crystal, space group, system, theory, volume [Å³/atom]
In2CTe, "R3m, No. 160", +1.5% uniaxial strain along [0001], SevenNet-l3i5 (machine-learned potential), 25
ordered Hf0.5Zr0.5SiO4, "I-4m2, No. 119", -, PBEsol, 11